Simulation summary

Within the Bethe-Salpeter equation for an X-ray absorption spectrum (on r²SCAN's bands), (ClF2)(PF6) [No. 15] is found to have a X-ray absorption cross section at the first maximum of the chlorine K edge from the Bethe–Salpeter equation of 1.11 Mb.